Formula	Space group	Case	Theory	Remark	Result
HfSnO4	Cmmm	+3% biaxial strain in the (001) plane, other dimensions held	PBE	without LO-TO splitting	highest optical phonon frequency at Γ 671 cm⁻¹
ordered PdGe0.5Si0.5	#11	-	PBE	without LO-TO splitting	highest optical phonon frequency at Γ 338 cm⁻¹
Y2Si3As4O3	P-421m	-	PBE	-	hole effective mass (harmonic mean over directions) 0.602 mₑ
2H-tungsten(IV) selenide	-	ε_biax = +0.75% in the (0001) plane	rev-vdW-DF2	-	electron effective mass m* 0.50 mₑ